DFT results

When non-crystalline Si$_{0.84}$Mg$_{0.16}$O$_{1.12}$N$_{0.48}$ is calculated with r2SCAN+rVV10 (remark: a learned potential made the glass), the volumetric mass density is 2.70 g/cm³.